Computed values

Q: What does ωB97M-V/C-PCM//B3LYP-D4 give for Si–Si bond breaking by F⁻ attack on SiF₃-Si(OH)₃ in water (cluster model for Si) (explicit solvation by 3 further H2O, 1 mol dm⁻³ etchant, by an associative mechanism) (remark: this method missed its lab check)?
A: The Gibbs free energy change at 25 °C from the separated reactants to transition state 1 (Si-F bond-forming step) is 0.4 kJ/mol, the Gibbs free energy of the first intermediate (adduct) relative to the separated reactants at 25 °C is -42.4 kJ/mol, the ΔG_TS2 (Si-O bond forming + H transfer, T = 25 °C, relative to the free reactants) is 24.6 kJ/mol, the Gibbs energy ΔG of the 2nd intermediate (addition complex) relative to the infinitely separated reactants at 25 °C is 21.9 kJ/mol, the Gibbs free energy of the Si–Si-cleavage TS3 relative to the free reactants at 25 °C is 48.0 kJ/mol and the free energy of the third intermediate, with the bond cleaved and a new group attached to the centre, with respect to the isolated reactants at 25 °C is 19.4 kJ/mol.

Task: estimate the LAK result for tetragonal YPt₂Si₂ (I4/mmm) (remark: not checked against measurements; the lattice has imaginary phonons at 295 K in one or more functionals).
Answer: S_F, summed over both spins 27.2 Å⁻², Fermi velocity averaged over the Fermi surface 6.22 ×10⁵ m/s and density of states at the Fermi level 0.531 states/(eV atom)

Q: What does LAK on r2SCAN geometries give for an O atom (bonded to 3 In and 1 Zn at 2.04 to 2.49 Å) in amorphous indium zinc oxide with an atomic In:Zn ratio of 5:1 (quenched structure 7, no defects) (remark: such values missed their lab check; a learned potential made the glass)?
A: The nuclear quadrupole coupling constant C_Q of ¹⁷O is 2.94 MHz.

Q: What does r²SCAN give for F on C's site next to Sc on Si's site in 4H-SiC (P63mc) (4H polytype, charge +2, C1 symmetry)?
A: The shortest F–Si bond length at the defect is 1.859 Å and the total spin magnetic moment is 0 Bohr magnetons.

Task: estimate the DD-PBE0 on HSE06 geometries result for a complex of a H interstitial and Hf-site Sr (Hᵢ–Sr_Hf) in ordered Hf₀.₅Zr₀.₅O₂ (Pc) (polar orthorhombic phase, Hf and Zr in alternate (001) planes, charge 0, spin 1/2, about C1 symmetry, nucleus: Hf with 7 O at 2.03 to 2.25 Å, 2.09 Å from the atom with the most spin) (remark: this charge is never the stable one).
Answer: ∫(ρ↑ − ρ↓) dV over the atom's Voronoi cell -0.013 electrons

Q: What does rev-vdW-DF2 give for an ordered monolayer of the sulfonic acid C12H26O3S (R-SO3H → RSO3* + H*, R = dodecyl, H* on a surface anion) on bare rutile TiO2(110) (5.23 molecules per nm², 2 per cell) (remark: not checked against measurements; sensitive to the slab's thickness; not every molecule is bonded to the surface; protons moved, so the layer isn't quite the equation's product)?
A: The SAM formation energy per molecule vs the unfunctionalized surface and gas-phase precursor (negative if exothermic) is -2.39 eV and the areal reaction energy ΔE/A (uncoated surface and gas as reference, ΔE < 0 favorable) is -12.5 eV/nm².

Task: estimate the RPBE//r2SCAN+rVV10 result for the reaction ZrBr4* → Zr vacancy + ZrBr4(g) at a top Zr atom (originally bonded to 6 F) on ZrF₄ (amorphous) (in-plane supercell area: 1.39 nm2) (remark: not checked against measurements; a state may be metastable; one site of one small amorphous model).
Answer: ΔE_des of the etch product -1.49 eV

Q: What does TASK give for vacant O site near the junction of Al₂O₃ with the (001) surface of Ge (0.6 Angstrom into the amorphous Al₂O₃ layer from interface 2, the lower Ge(001) surface facing Al₂O₃, site bonded to 1 Al + 2 Ge) (remark: one site in one model; a metastable level in HSE06; includes a wider rearrangement of the stack; not converged with the cell's size; the same calculation in HSE06 missed its lab check)?
A: The (-1/-2) charge transition level above the Ge VBM is 0.07 eV.

Task: estimate the r2SCAN on HSE06 geometries result for a complex of B-site Mg and N-site C (Mg_B–C_N) in c-boron nitride (-1 charge state, S = 1/2, near-C3v symmetry).
Answer: net spin magnetization summed over all B sites 0.01 electrons, net spin magnetization summed over all C sites 0.64 electrons, net spin magnetization summed over all Mg sites 0.09 electrons and net spin magnetization summed over all N sites 0.26 electrons

Q: What does transition-state theory on PBEsol give for a single Pd adatom at an A step (with a square microfacet) of Rh(111) (remark: the same calculation in r2SCAN+rVV10 missed its lab check on barriers; the prefactor is assumed, and may be tenfold off)?
A: The per-path rate constant for interlayer exchange down the step at 25 °C is 0.065 s⁻¹, the per-path rate constant for interlayer exchange down the step at 100 °C is 32 s⁻¹, the per-path rate constant for interlayer exchange down the step at 250 °C is 38000 s⁻¹ and the per-path rate constant for interlayer exchange down the step at 400 °C is 1.9e+06 s⁻¹.

Q: What does r2SCAN+rVV10 give for the reaction Si-O + H2 → Si-H + H-O of one molecule with one Si-O bond in La₂Si₂O₇ in the amorphous state (for cleavage of one 1.64 Å bond chosen for its low final-state energy, with attack on Si bound to 4 O and the leaving O bridging 1 Si and 2 La at 96° and 108° to the cleaved bond) (remark: a learned potential made the glass; other bonds change too; the highest of 3 saddles; a higher saddle may lie on the way)?
A: The ZPE(TS) − ZPE(free gas) − ZPE(empty glass) is 0.11 eV.

Q: What does r²SCAN give for interstitially incorporated Pt in amorphous HfO₂ (0 charge state, average over supercells) (remark: a learned potential made the glass)?
A: The Bader charge on the platinum (Pt) atom at the migration transition state is -0.06 e, the total spin moment at the transition state (TS) of the hop is 0.0 Bohr magnetons, the nearest-neighbour distance of Pt at the migration saddle point is 2.01 Å and the strain energy of the amorphous host at the migration saddle point is 2.15 eV.

Q: What does ωB97M-V/SMD//B3LYP-D4 give for the aqueous cleavage of the Si-O bond of Si-OH at a corner of the cube Si8O12, whose other corners bear H (a cluster model of SiO2) by H3PO4 (explicit solvation by 3 further H2O, 1 mol dm⁻³ etchant, by an associative mechanism) (remark: this method missed its lab check)?
A: The electronic energy of the reactant complex relative to the isolated reactants is -50.7 kJ/mol, the electronic energy of the Si–O bond-forming first transition state with respect to the separated reactants is -14.8 kJ/mol, the ΔE_el (separated reactants → INT1 adduct) is -18.6 kJ/mol, the electronic energy of the second intermediate (adduct) relative to the isolated reactants is -3.4 kJ/mol, the TS3 electronic energy (Si-O bond breaks, vs. free reactants) is 3.1 kJ/mol and the electronic energy of the product complex relative to the isolated reactants is -48.4 kJ/mol.

Task: estimate the RPBE result for Ge-segregated Mo(110)/3C-SiC(111) coincidence interface, Si-terminated (1 solute per 0.84 nm², 6:5 surface unit cell match, twist angle 19.5°, SiC strain 2.3% and 0.2%) (remark: the same calculation in r2SCAN missed its lab check; an idealized interface, with no sites tried inside the SiC; includes a transfer of charge that parted faces wouldn't have).
Answer: ΔW_sep per solute atom (Rice-Wang), solute on the SiC fracture surface, negative for embrittlement -1.15 eV

Task: estimate the LAK on r2SCAN geometries result for an In atom (bonded to 6 O at 2.12 to 2.34 Å) in In-Ga-Zn oxide (amorphous, 3:1:1 metal atomic ratio) (quenched structure 5, no defects) (remark: such values missed their lab check, which had only other elements; a learned potential made the glass).
Answer: QCC C_Q for In-115 -109 MHz

Task: estimate the r2SCAN+rVV10 result for antipolar orthorhombic (Pbca) Hf₀.₅Zr₀.₅O₂ co-doped with 3.12 cat.% Ge and 3.12 cat.% Ce (cell and ions relaxed to zero stress, single Hf₁₅Zr₁₅GeCeO₆₄ SQS cell).
Answer: average volume per cation 33.32 Å3

Q: What does r2SCAN+rVV10 give for a shorted capacitor of polar (Pca21) Hf0.5Zr0.5O2 (001) between O-ended IrO2(100) electrodes (8 cation planes thick, ordered alloy, rutile IrO2 strained to fit the film, abrupt single-domain model, polarization counted from cubic fluorite, with 1/2 O added for each outermost cation at its top interface, polarized toward the top interface, reached by spontaneous reversal from the opposite polarity, at the interface that the polarization points away from) (remark: not checked against measurements; the film reconstructed here)?
A: The vertical distance between the outermost film cations and the electrode's surface plane is 1.77 Å, the intralayer buckling of the electrode's 1st layer is 0.42 Å, the electrode Bader charge (half nearest the interface) is -0.48 e/nm², the average net charge on the film's outermost oxygen atoms from Bader analysis is -1.07 e and the maximum height of the film's O atoms above its outermost cation plane is 1.54 Å.

Task: estimate the HSE06 ΔSCF on r2SCAN+rVV10 geometries result for a surface Hf atom (bonded to 5 O, and to 2 F of the adsorbate; 1.1 Å below the adsorbate-free surface's top heavy atom) beside reacted NF3 (split into N (on O) and 3 × F (on Hf)) on bare monoclinic HfO2(001) (coverage 0.95 per nm²) (remark: its lab check passed, but had no case like this; the surface is metastable, as it has a lower form; other products may be lower; less sure for a transition metal in a compound).
Answer: Hf 4f7/2 core-level shift with respect to the substrate line 0.43 eV

Task: estimate the r2SCAN+rVV10//rev-vdW-DF2 result for the reaction WCl6* + BH2* → WCl5* + BH2Cl* on W(110) (remark: this method puts whole depositions too far uphill).
Answer: reaction energy at infinite separation of the adsorbed species -3.14 eV

Task: estimate the ωB97X-D3(BJ) result for the gas-phase protolysis Ta(N(CH3)2)5 + HCOOH → Ta(N(CH3)2)4(HCOO) + HN(CH3)2.
Answer: length of the reacting Ta–N bond in the first reactant 2.02 Å, Mayer bond order in reactant 1 of the Ta–N bond involved in the reaction 1.10, Ta partial charge in the first reactant (Hirshfeld scheme) 0.73 e, length of the hydrogen–oxygen bond that reacts in the second reactant 0.97 Å and MBO(H–O) for the reacting bond in the second reactant 0.95

Q: What does r2SCAN+rVV10 on rev-vdW-DF2 geometries give for an ordered monolayer of the thiol C11H22S (R-SH → RS* + ½ H2, R = undec-10-enyl) on Al(111) (clean surface) (coverage 4.84 molecules nm⁻², 1 per surface cell) (remark: not checked against measurements; a thicker slab binds a little more weakly)?
A: The SAM formation energy per molecule vs the unfunctionalized surface and gas-phase precursor (negative if exothermic) is -1.89 eV.

Task: estimate the r²SCAN result for a Si dangling bond (backed by three Si) near the interface of HfO2 on Si(001) (0.7 Å into the Si from interface 2, the lower (001) face of Si against HfO2, total charge 0, reaction: Si-H + NH3 → Si-NH2 + H2) (remark: one path at one site in one model; an end point may not be fully relaxed; more than one step, with one saddle converged; the products have a lower arrangement; only H's modes are counted; not checked against measurements).
Answer: zero-point vibrational energy (ZPVE) correction to the forward barrier height, with H -0.061 eV, ZPE correction to the forward barrier (D) -0.043 eV, zero-point energy correction to the reverse barrier for hydrogen 0.081 eV, change in reverse barrier height due to zero-point energy, D case 0.057 eV, ZPE correction to ΔE_rxn with ordinary hydrogen (protium) -0.142 eV and zero-point energy correction to the reaction energy, with deuterium -0.101 eV

Task: estimate the HSE result for Y on Zr's site next to Y on Zr's site in monoclinic ZrO2 (P21/c) (charge -1, spin 1/2, about C1 symmetry, nucleus: O with 2 Zr at 2.00 to 2.14 Å and 1 Y at 2.18 Å, 2.87 Å from the atom with the most spin) (remark: this charge is never the stable one).
Answer: smallest-magnitude principal value of the ¹⁷O hyperfine tensor -0.99 MHz, ¹⁷O HFC principal value A_ii (second largest in magnitude) -1.30 MHz, oxygen-17 hyperfine interaction tensor eigenvalue farthest from zero -18.5 MHz and core correction A_1c to the ¹⁷O Fermi-contact hyperfine coupling 4.76 MHz

Q: What does LDA on r2SCAN+rVV10 geometries give for the TiN/o-Hf₀.₅Zr₀.₅O₂/TiN stack in short circuit ((001)-oriented Pca2_1 film, N-terminated (111) electrodes) (8 cation planes thick, ordered alloy, rock-salt TiN strained to fit the film, abrupt single-domain model, polarization counted from cubic fluorite, with 1/2 O removed for each outermost cation at its top interface, at the bottom electrode) (remark: the same calculation in r2SCAN+rVV10 missed its lab check; an electrode reconstructed; includes any change in the interface's bonding)?
A: The Φ_n(P away from electrode) − Φ_n(P toward electrode) is -1.68 eV.